Calculations on a Ga atom (with a share of the trapped electrons; neighbours O at 1.86, 1.87 and 1.89 Å; nearest metal Zn at 2.50 Å; 1.62 Å from the defect) at an O vacancy (charge 0; the missing O was bonded to 2 In, 1 Ga and 1 Zn; nearest metals Zn at 1.5 Å, Ga at 1.6 Å, In at 2.3 Å, In at 2.6 Å and Zn at 3.8 Å) in a-InGaZnO₄ at a low density of 5.53 g/cm³ with r2SCAN meta-GGA (remark: not checked against measurements; a learned potential made the glass; with the core hole its sign may differ) yield a ΔEB(Ga 1s, initial state) with respect to the pristine-film Ga average of 0.05 eV and an initial-state chemical shift of the Ga 1s XPS binding energy from the same atom's defect-free value of 0.10 eV.
With r2SCAN+rVV10, we obtain for HNEt2 adsorbed on α-cristobalite SiO2(101) with 2.4 OSiMe3 and 2.4 OH per nm² (coverage 0.61 per nm², intact) (remark: distant slab atoms move, so it may depend on the cell's size; one of several forms of this termination) a shortest O-H···N hydrogen bond length, from surface H to acceptor N of 1.67 Å and a largest change in C–N bond distance upon adsorption of 0.011 Å.
With transition-state theory on r2SCAN+rVV10, we obtain for the reaction O-H* + HfI4 → O-HfI3* + HI at a full inhibitor layer of butanethiol (bound by BuSH + OH* → C4H9S* + H2O; 3.3 per nm²) on a-HfO₂ (6.7 OH/nm²) (1.19 nm² cell, gas at 10 Pa) (remark: not checked against measurements; one patch of a glass that a learned potential made; with estimated vibrations) a log10(ν / s⁻¹) of the reaction out of the adsorbed state at 250 °C of 13.1 and a log10 of the first-order rate constant for reaction of the adsorbed species, in s⁻¹, at 250 °C of -1.1.
Calculations on the gas-phase ion-pair formation e⁻ + MoOCl(OEt) → MoCl(OEt)⁺ + O⁻ + e⁻ with PBE0-D3(BJ)//ωB97X-D3(BJ) (remark: not checked against measurements) yield a thermodynamic threshold (T = 0 K) of 12.44 eV.
Calculations on a free-standing 0.86 nm diameter [111] nanowire of Mo (space group Im-3m) (10 atoms per repeat) with r2SCAN meta-GGA (remark: not checked against measurements; magnetic here, unlike the bulk, perhaps spuriously) yield an energy per atom relative to the bulk crystal at 0 K of 1.509 eV/atom and an effective surface energy γ_eff at 0 K (excess energy per nominal area) of 3.29 J m-2.
Calculations on thermal ALD of Ru on Ru(0001) from RuCl4, then SiH4 (doses: 10 Pa for 2 s then 100 Pa for 10 s, with 5 s purges) with a mean-field microkinetic model on RPBE//rev-vdW-DF2 (worse than guessing on published processes) (remark: this model missed its lab check; some by-products' volatility is assumed) yield an ALD window lower temperature limit, 50–400 °C scan of 50 °C and a highest temperature of the ALD window, scanned from 50 to 400 °C of 400 °C.